DFT results

- Ba3SrPd4Ag2 (C2): r2SCAN average distance from Sr to its 15 nearest neighbors 3.555 Å, average distance from Ba to its 15 nearest neighbors 3.567 Å